1. InSe on PbI2: HSE06 with a spin-orbit shift computed bandgap of the bottom layer 2.450 eV, computed bandgap of the top layer 2.388 eV
2. bilayer with GeBi2Te4 on top of HfSe2: HSE06 with a spin-orbit shift computed bandgap of the bottom layer 1.132 eV, computed bandgap of the top layer 0.532 eV
3. bilayer with PtSe2 on top of BiClTe: HSE06 with a spin-orbit shift computed bandgap of the bottom layer 1.337 eV, computed bandgap of the top layer 1.741 eV
4. bilayer with MoSeS on top of Bi2Se3: HSE06 with a spin-orbit shift computed bandgap of the bottom layer 0.792 eV, computed bandgap of the top layer 1.938 eV
5. bilayer with HfS3 on top of BiITe: HSE06 with a spin-orbit shift computed bandgap of the bottom layer 0.974 eV, computed bandgap of the top layer 1.937 eV
6. WS2 on BiTeCl: HSE06 with a spin-orbit shift (remark: unreliable, as it has next to no gap) computed bandgap of the bottom layer 1.337 eV, computed bandgap of the top layer 2.044 eV
7. bilayer with BiClTe on top of WSi2N4: HSE06 with a spin-orbit shift computed bandgap of the bottom layer 2.730 eV, computed bandgap of the top layer 1.337 eV
8. bilayer with BiBrTe on top of GaSe: HSE06 with a spin-orbit shift computed bandgap of the bottom layer 2.983 eV, computed bandgap of the top layer 1.226 eV
9. PbFI on PbI2: HSE06 with a spin-orbit shift computed bandgap of the bottom layer 2.450 eV, computed bandgap of the top layer 2.692 eV
10. bilayer with MgAl2S4 on top of Bi2Te2S: HSE06 with a spin-orbit shift computed bandgap of the bottom layer 0.576 eV, computed bandgap of the top layer 3.018 eV
11. bilayer with SnS on top of PbFI: HSE06 with a spin-orbit shift computed bandgap of the bottom layer 2.692 eV, computed bandgap of the top layer 2.126 eV
12. bilayer with PbI2 on top of GeBi2Te4: HSE06 with a spin-orbit shift computed bandgap of the bottom layer 0.532 eV, computed bandgap of the top layer 2.450 eV